DFT results

When the reaction O-Y(C5H5)2* + O3 → O-Y(C5H5)(C5H5O3)* (oxidant's insertion; following O-H* + YCp3 → O-Y(C5H5)2* + CpH; the grafted Y is bonded to one O and one OH of the surface) on silanol-terminated SiO2(101) in the α-cristobalite structure, α_OH = 4.9 OH/nm² (single silanols only) (1.63 nm² cell) is calculated with transition-state theory on RPBE//r2SCAN+rVV10 (remark: not checked against measurements; one determinant describes ozone poorly), the log10 of the rate of crossing the barrier in s⁻¹ (from the gas at 1 Torr, per free site, 100 °C) is -1.8, the log10 of the rate of crossing the barrier in s⁻¹ (from the gas at 1 Torr, per free site, 200 °C) is -1.2, the log10 of the rate of crossing the barrier in s⁻¹ (from the gas at 1 Torr, per free site, 300 °C) is -0.8, the log10 of the rate of crossing the barrier in s⁻¹ (from the gas at 1 Torr, per free site, 400 °C) is -0.5, the log10 of the rate constant of crossing the barrier in s⁻¹ (from the adsorbed state, 100 °C) is 7.5 and the log10 of the rate constant of crossing the barrier in s⁻¹ (from the adsorbed state, 200 °C) is 8.4. We ran transition-state theory on HSE06-D3(BJ)//r2SCAN+rVV10 on the etch step PF3(g) → F (on 1 Ge) + PF2 (on 1 Ge) (PF3 breaking its P-F bond) on bare Ge(111), with adatoms and rest atoms (2×2) (1.66 nm² cell) (remark: not checked against measurements; a lower path may exist) and found that its log10 of the rate of crossing the barrier in s⁻¹ (from the gas at 1 Torr, per free site, 25 °C) is -12.4, its log10 of the rate of crossing the barrier in s⁻¹ (from the gas at 1 Torr, per free site, 250 °C) is -6.6, its log10 of the rate of crossing the barrier in s⁻¹ (from the gas at 1 Torr, per free site, 600 °C) is -3.4, its log10 of the rate constant of crossing the barrier in s⁻¹ (from the adsorbed state, 25 °C) is -7.8, its log10 of the rate constant of crossing the barrier in s⁻¹ (from the adsorbed state, 250 °C) is 0.3 and its log10 of the rate constant of crossing the barrier in s⁻¹ (from the adsorbed state, 600 °C) is 4.7.